TaPt3 contact on InAlAs2(110); r2SCAN with HSE06 band edges (remark: this method failed its lab check); n-type barrier height: 0.63 eV; p-type barrier height: 0.73 eV